First-principles data

Compound, Symmetry, Theory, Result
MnP-type WP, Pnma, r²SCAN-L, density of states within about 0.2 eV of the Fermi level 0.422 states/eV per atom
HfMnPtRh, No. 216, r²SCAN, formation energy -0.9 eV/atom